Simulation summary

amorphous InGaZnO4 with a low mass density of 5.53 g cm⁻³, Zn atom (bonded to 4 O; 3.43 Å from the defect) at an O vacancy (charge 0; the missing O was bonded to 1 In, 1 Ga and 1 Zn; nearest metals Zn at 1.4 Å, Ga at 1.7 Å, In at 1.9 Å, Zn at 2.8 Å and Zn at 3.4 Å) by HSE06 on r²SCAN geometries (remark: such values missed their lab check; a learned potential made the glass; the sign means little, as η is near 1) => ⁶⁷Zn NMR quadrupolar coupling parameter C_Q -21.8 MHz